DFT results

When an N atom (bonded to 2 C and Si, and to Hf of the surface) of intact adsorbed SiMe2(NMe2)2 on fluorinated (001) surface of monoclinic HfO2 with a bridging F coverage of 7.6 nm⁻² (θ = 0.95 nm⁻²) is calculated with r2SCAN ΔSCF on r2SCAN+rVV10 geometries (remark: its lab check passed, but had no case like this; one of several forms of this termination; the surface is metastable, as it has a lower form), the N 1s binding energy (referenced to the vacuum level of the adsorbate-free surface, calibrated to one measured line) is 404.62 eV.